{"formula": "Sr2PbSnO", "sg": "P4/mmm, no. 123", "xc": "HSE06", "formation energy [eV per atom]": -1.21}
{"formula": "Hf6ZnAl5", "sg": "Cmmm", "xc": "GGA-PBEsol", "formation energy [eV per atom]": -0.33}
{"formula": "NbVTi4Si2C8", "sg": "Pm, no. 6", "xc": "r2SCAN+rVV10", "remark": "doubtful: it includes the strain energy of another functional's geometry", "formation energy [eV per atom]": -0.19}
{"formula": "Ba4Ru2SO7", "sg": "C2/m, no. 12", "xc": "GGA-PBEsol", "formation energy [eV per atom]": -1.92}
{"formula": "Sn2Cd3S3Se2", "sg": "Imm2, no. 44", "xc": "MACE-MPA-0 (machine-learned potential)", "formation energy [eV per atom]": -0.44}
{"formula": "WCo3Al2", "sg": "P4/mmm, no. 123", "xc": "r²SCAN", "formation energy [eV per atom]": -0.31}
{"formula": "Y2CBrCl", "sg": "P1", "xc": "LDA", "remark": "doubtful: it includes the strain energy of another functional's geometry", "formation energy [eV per atom]": -1.73}
{"formula": "MgSiS3", "sg": "C2/c, no. 15", "xc": "SCAN", "remark": "doubtful: it includes the strain energy of another functional's geometry", "formation energy [eV per atom]": -1.09}
{"formula": "Hg2Cu2S3Te", "sg": "Cm, no. 8", "xc": "PBEsol+D3", "remark": "doubtful: it includes the strain energy of another functional's geometry", "formation energy [eV per atom]": -0.16}
{"formula": "Sc4Sb2AsP", "sg": "P-3m1, no. 164", "xc": "r2SCAN+SOC", "formation energy [eV per atom]": -1.39}
{"formula": "Cd2Zn5S7", "sg": "R3m", "xc": "LDA", "remark": "doubtful: it includes the strain energy of another functional's geometry", "formation energy [eV per atom]": -0.80}
{"formula": "Ti2N2Se", "sg": "P6_3/mmc, no. 194", "xc": "RPA@r2SCAN", "formation energy [eV per atom]": -1.32}